Simulation summary

According to PBEsol ΔSCF on r²SCAN+rVV10 geometries, a surface Hf atom (bonded to 5 O and F, and to F of the adsorbate; 3.2 Å below the adsorbate-free surface's top heavy atom) beside reacted HF (split into F (on Hf) and H (on O)) on a-HfO2 with F coverage of 6.7 nm⁻² (coverage 0.84 per nm²) (remark: its lab check passed, but had no case like this; one small patch, and a learned potential made the glass; the surface is metastable, as it has a lower form; its calibration, in a metal, may not carry over; other products may be lower; less sure for a transition metal in a compound) has a Hf 4f7/2 core-level binding energy (CLBE, from the surface's pre-adsorption vacuum level, aligned to one measured peak) of 22.02 eV.